DFT results

OFR2 run on HfRuGa5 [P4/mmm, no. 123], scandium-for-hafnium substitution, 1 in 4 (remark: doubtful: it includes the strain energy of another functional's geometry) finished: ΔE_sub = -0.68 eV
HSE06 run on NbRh [Pmma, no. 51], cadmium-for-rhodium substitution (site 1 of 2), 1 in 12 finished: ΔE_sub = 2.08 eV
PET-MAD-S 1.6 (machine-learned potential) run on Co2AlSi2 [P-3m1, no. 164], thallium-for-aluminum substitution, 1 in 6 finished: ΔE_sub = 3.79 eV
PBEsol run on SrCaAg3 [Cmcm, no. 63], hafnium-for-calcium substitution, 1 in 6 finished: ΔE_sub = 1.35 eV
r2SCAN+SOC run on CV2 [P-3m1, no. 164], tin-for-vanadium substitution, 1 in 18 finished: ΔE_sub = 3.30 eV
r2SCAN run on C15b MgCu4Sn, zinc-for-tin substitution, 1 in 4 finished: ΔE_sub = 0.50 eV
LDA run on 2H-MoS2 [P63/mmc], Co substituting for Mo, 1 in 8 (remark: doubtful: it includes the strain energy of another functional's geometry) finished: ΔE_sub = 3.96 eV
PBEsol run on Ca2Cu7Al3 [P2/m, no. 10], indium-for-aluminum substitution (next to 2 Al and 6 Cu), 1 in 6 finished: ΔE_sub = 0.41 eV
r2SCAN+rVV10 run on orthorhombic cadmium orthostannate, platinum-for-cadmium substitution, 1 in 8 (remark: doubtful: it includes the strain energy of another functional's geometry) finished: ΔE_sub = 2.61 eV
HSE06 run on layered perovskite SRO214 [I4/mmm, no. 139], hydrogen-for-oxygen substitution (next to 1 Ru), 1 in 20 (remark: doubtful: it includes the strain energy of another functional's geometry) finished: ΔE_sub = 2.51 eV
r2SCAN+rVV10+SOC run on fluorite-type PtSn2, ruthenium-for-tin substitution, 1 in 16 (remark: doubtful) finished: ΔE_sub = 1.77 eV
PET-OMat-S (machine-learned potential) run on pyrite-type magnesium dioxide, barium-for-magnesium substitution, 1 in 16 finished: ΔE_sub = 1.72 eV